First-principles data

With r²SCAN, we obtain for PdFe$_2$Mn (space group Pmma) a volume of 13.5 Å³ per atom.